DFT results

crystal, space group, system, method, remark, result
NaI·2H2O, P-1, -, r2SCAN+rVV10, -, closest O–H contact distance 0.97 Å; closest Na–O contact distance 2.34 Å; closest H–I contact distance 2.57 Å
SrHfGeO5, C2/c, -, r²SCAN, -, one-dimensional r.m.s. amplitude of vibration of strontium atoms at 298 K 0.114 Å; one-dimensional r.m.s. amplitude of vibration of hafnium atoms at 298 K 0.066 Å; one-dimensional r.m.s. amplitude of vibration of germanium atoms at 298 K 0.066 Å; one-dimensional r.m.s. amplitude of vibration of oxygen atoms at 298 K 0.091 Å
Ba3AlO4, Pnma, -, r²SCAN, -, "rms displacement of O along the a axis at 298 K 0.113 Å; O rms displacement from equilibrium along b, ⟨u_b²⟩^(1/2), at 298 K 0.107 Å; √⟨u_c²⟩ of O at 298 K 0.115 Å"
Mg3Ta2O8, C2/c, at 300 K, r²SCAN, -, size of cubic forces relative to harmonic forces in per cent for classical thermal motion 16; percentage share of four-phonon interactions in the scattering of heat-conducting phonons 5; percentage of κ_lat carried by phonon coherences 10
Ca2Pt2Cd, Immm, -, r²SCAN, -, "TCR at 300 K 0.35 % per K; volume resistivity at 77 K 2.1 μΩ cm; 8 nm wire resistivity at 300 K along the best of three axes 20 μΩ cm; electronic mean free path λ at T = 300 K weighted by contribution to the current 15 nm; Drude momentum relaxation time at 300 K 17 fs; κ_e (Wiedemann–Franz, 300 K) 68 W m-1 K-1"
dihafnium sulfide (Hf2S), P-3m1, -, r²SCAN, -, "Drude plasma frequency 3.5 eV; v_F,rms 0.62 ×10⁶ m/s; logarithmic moment ω_ln of the Eliashberg function 14 meV; Allen–Dynes root-mean-square phonon frequency ω_2 19 meV; electron-phonon coupling constant λ times mean square phonon energy 74 meV²; median phonon energy weighted by α²F(ω)/ω 14 meV"
ZnInGaTeSe3, P1, -, r2SCAN + SOC, -, intrinsic S(900 K) along the σ_max axis -386 uV/K; intrinsic S at T = 900 K along the principal axis with the second-largest σ -729 uV/K; intrinsic Seebeck coefficient along the least conductive principal axis at 900 K -607 uV/K
SrNi2(AsO4)2, R-3, -, r2SCAN+U and HSE06, -, maximum polar-mode LO frequency ω_LO 926 cm^-1
AgGaGeSe4, I-4, -, r2SCAN and r2SCAN+rVV10, -, ion-clamped dielectric constant 7.26; lattice contribution to the permittivity ε_latt 2.60; n 2.69; birefringence 0.021; optical reflectivity at photon energies below E_g 0.210; electronic polarizability 28.7 Å³ per formula unit
BiGaTeO6, P312, conduction electrons, r2SCAN + SOC, -, Seebeck coefficient α for a doping density of 1e+18/cm³ at 300 K -450 uV/K; Seebeck coefficient α for a doping density of 1e+19/cm³ at 300 K -258 uV/K; Seebeck coefficient α for a doping density of 1e+20/cm³ at 300 K -112 uV/K; Seebeck coefficient α for a doping density of 1e+21/cm³ at 300 K -36 uV/K
SrCaZnAs2, Cmc2_1, at 600 K, r2SCAN+rVV10, -, size of cubic forces relative to harmonic forces in per cent for classical thermal motion 26; percentage share of four-phonon interactions in the scattering of heat-conducting phonons 13; percentage of κ_lat carried by phonon coherences 17
BaSrNF, R3m, holes, HSE06 + SOC, "The holes are so heavy that they may hop rather than move in bands, which the calculation assumes", Seebeck coefficient α for a doping density of 1e+18/cm³ at 300 K 846 uV/K; Seebeck coefficient α for a doping density of 1e+19/cm³ at 300 K 648 uV/K; Seebeck coefficient α for a doping density of 1e+20/cm³ at 300 K 449 uV/K; Seebeck coefficient α for a doping density of 1e+21/cm³ at 300 K 249 uV/K
digallium trisulfide (Ga2S3), I4_1md, at 600 K, r2SCAN+rVV10, -, a-axis κ_ph within one 100 nm crystallite 1.7 W m-1 K-1; grain-interior phonon thermal conductivity parallel to b at 100 nm grain size 1.7 W m-1 K-1; lattice contribution to the thermal conductivity along c within one grain of size 100 nm 1.3 W m-1 K-1
MgAs2O6, P-31m, conduction electrons, HSE06 + SOC, -, Seebeck coefficient α for a doping density of 1e+18/cm³ at 600 K -462 uV/K; Seebeck coefficient α for a doping density of 1e+19/cm³ at 600 K -268 uV/K; Seebeck coefficient α for a doping density of 1e+20/cm³ at 600 K -103 uV/K
SrCa4S5, C2/m, at 600 K, r²SCAN, -, phonon frequency below which 50% of the heat is carried 77 cm^-1; phonon frequency below which 90% of the heat is carried 181 cm^-1
Cs2LiInCl6, R-3m, -, r2SCAN and r2SCAN+rVV10, -, ion-clamped dielectric constant 2.92; lattice contribution to the permittivity ε_latt 4.70; n 1.71; birefringence 0.005; optical reflectivity at photon energies below E_g 0.068; electronic polarizability 25.4 Å³ per formula unit
Ge2SeS, P2_1/m, at 300 K, r2SCAN+rVV10, -, median free path of the heat carriers 24 nm; median speed of heat-carrying phonons 1.8 km s⁻¹; median lifetime of the phonons responsible for heat conduction 13 ps
SrV10O15, Cmce, -, r2SCAN+U, -, one-dimensional r.m.s. amplitude of vibration of strontium atoms at 298 K 0.175 Å; one-dimensional r.m.s. amplitude of vibration of vanadium atoms at 298 K 0.060 Å; one-dimensional r.m.s. amplitude of vibration of oxygen atoms at 298 K 0.070 Å
BaZnSi3O8, P-1, -, r²SCAN, -, average volume per atom 14.6 A^3/atom
magnesium metaniobate (MgNb2O6), P4_2/mnm, conduction electrons, r2SCAN + SOC, -, Seebeck coefficient α for a doping density of 1e+18/cm³ at 600 K -735 uV/K; Seebeck coefficient α for a doping density of 1e+19/cm³ at 600 K -536 uV/K; Seebeck coefficient α for a doping density of 1e+20/cm³ at 600 K -338 uV/K; Seebeck coefficient α for a doping density of 1e+21/cm³ at 600 K -143 uV/K
LaRh(BO3)2, R-3, -, r²SCAN, -, specific heat at constant volume at 298 K 0.441 J/g·K
CoVO4, Cmcm, -, r2SCAN+U, -, average on-site force constant of Co 442 N/m; average on-site force constant of V 741 N/m; average on-site force constant of O 283 N/m
Nd3CuSnS7, P6_3, -, r²SCAN, -, low-frequency dielectric constant 15.0
GePS, Pnna, at 300 K, r2SCAN+rVV10, -, phononic part of the thermal conductivity for heat flow along the crystallographic a axis 10 W m-1 K-1; lattice thermal conductivity κ_l in the b direction 12 W m-1 K-1; κ_L along c 1.3 W m-1 K-1
Cu2ZnSiTeSe3, Cm, -, r²SCAN, signs depend on the cell's orientation, piezoelectric charge constant (d31) -0.8 pC/N; piezoelectric charge constant (d32) 0.3 pC/N; piezoelectric charge constant (d33) 0.6 pC/N; piezoelectric charge constant (d35) -0.3 pC/N
La6RhO12, R-3, at 300 K, r²SCAN, -, phonon frequency below which 50% of the heat is carried 45 cm^-1; phonon frequency below which 90% of the heat is carried 124 cm^-1
CaMg3Si4O12, C2, -, r²SCAN, -, α_e 2.09; stabilisation energy of the electron polaron 168 meV; electron polaron mass 0.70 m_0; hole–LO-phonon Fröhlich coupling α_h 7.30; mean energy of the longitudinal polar phonons 78 meV
Ba2(TeO2)(TeO3), Pm, -, r²SCAN, signs depend on the cell's orientation, electronic term of the EO tensor element r23 -0.55 pm/V; electronic term of the EO tensor element r42 -0.61 pm/V; electronic term of the EO tensor element r13 0.26 pm/V; electronic term of the EO tensor element r53 0.08 pm/V; electronic term of the EO tensor element r33 0.37 pm/V; electronic term of the EO tensor element r62 0.13 pm/V
langasite-type La3Ga5HfO14, -, conduction electrons, HSE06 + SOC, -, maximum PF/τ at 300 K 2.7 ×10¹⁰ W/(m K² s); maximum PF/τ at 600 K 7.5 ×10¹⁰ W/(m K² s); maximum PF/τ at 900 K 14 ×10¹⁰ W/(m K² s)
Fe3(BO3)2, Pnnm, at 300 K, r2SCAN+U, -, size of cubic forces relative to harmonic forces in per cent for classical thermal motion 15; percentage share of four-phonon interactions in the scattering of heat-conducting phonons 6; percentage of κ_lat carried by phonon coherences 11
LiCdBO3, P-6, -, r²SCAN, -, "maximum squared thickness-shear coupling factor 6.6 %; maximum e_31,f of a clamped film 0.72 C m⁻²; maximum harvesting FOM (e_31,f)²/(ε_0ε_r) 7.8 GPa"
chalcopyrite GaAlP2, -, -, r²SCAN, -, position of the strongest Raman peak 352 cm^-1; Raman peak area percent (strongest line) 26; scattering efficiency of the strongest Raman-active phonon 170 ×10⁻⁹ per cm per sr; Raman scattering efficiency dS/dΩ summed over all modes 650 ×10⁻⁹ per cm per sr; average electronic dielectric constant 8.29